Simulation summary

Crystal & Space group & System & Functional & Remark & Result \\
\hline
scandium oxysulfide (Sc$_{2}$O$_{2}$S) & P6$_{3}$/mmc, no. 194 & (10-10) face & r²SCAN & - & surface energy 0.9 J/m² \\
K3SbS3 & P213 & - & r²SCAN & - & calculated band gap 3.1 eV \\
CeCoAl$_{4}$ & Pmma, no. 51 & - & r²SCAN & the magnetic order is undecided & largest atomic moment 0.91 μB; magnetisation 0.12 T; size of the spin polarisation at Fermi level 72 %; lead of parallel spins over the best other order 2 meV per magnetic atom \\
Pd$_{2}$Se$_{3}$ & Pmmn, no. 59 & - & vdW-DF3-opt2 & - & barrier to sliding 3.46 meV/Å²; barrier to sliding, at the harder gap if there are two 3.46 meV/Å² \\
Sb$_{4}$SiSe$_{4}$ & P-3m1, no. 164 & - & r2SCAN+rVV10, for its lowest face & - & surface energy 0.18 J/m² \\
HgGa$_{4}$Sb$_{4}$Te & R3m, no. 160 & - & r2SCAN+rVV10 & - & density 6.13 g/cm³; energy above competing phases 14 meV/atom; cohesive energy 2.83 eV/atom \\
Sc4CS2 & R-3m & - & r²SCAN & - & net magnetic moment 0.2 μB per atom \\
(10-10) Hf$_{4}$Al$_{2}$CN surface & P-3m1, no. 164 & - & r²SCAN & - & work function 3.9 eV \\
HoPd5Si (101) & No. 123 & - & r²SCAN & - & work function 4.3 eV \\
FeCoNi$_{3}$ & Cmcm, no. 63 & - & r²SCAN & - & net magnetic moment 1.4 μB per atom \\
(10-11) Li$_{2}$BaMg$_{2}$Ge$_{2}$ surface & R-3m, no. 166 & - & r2SCAN+rVV10 & - & surface energy 0.7 J/m² \\
(2 -1 0) Na$_{7}$Sr$_{8}$CaMn$_{8}$H$_{48}$ surface & F222, no. 22 & - & r²SCAN & - & surface energy 0.5 J/m² \\
Hf$_{2}$In$_{4}$Ga & P4/mbm, no. 127 & H in an interstitial position & r²SCAN & - & binding energy of one added H atom -0.11 eV; volume that one added H atom takes up 0.9 Å³; change of the cell's net moment with one H atom added 0.00 μB \\
KNF$_{5}$ & P-1, no. 2 & - & r²SCAN & the magnetic order is undecided & net magnetic moment 0.1 μB per atom \\
Y$_{6}$SbS$_{4}$ & C2/m, no. 12 & - & r²SCAN & - & formation energy -1.9 eV per atom \\
Ca$_{2}$RhIrO$_{6}$ & P2$_{1}$/c, no. 14 & - & r²SCAN & - & bulk modulus 185 GPa \\